Calculated properties

Mg3Rh3Ge (R-3m) | optB86b-vdW | theoretical energy gap: 0.00 eV
BaCaW2O8 (I-4) | WC (remark: doubtful) | effective mass of electrons: 2.10 m_0
Ba3Ca3Se5S (Cm) | HSE06 (remark: doubtful) | effective mass of electrons: 0.40 m_0
Pb4CdSe5 (I4/m) | PET-MAD-S 1.6 (machine-learned potential) | mean atomic volume: 28.3 Å^3/atom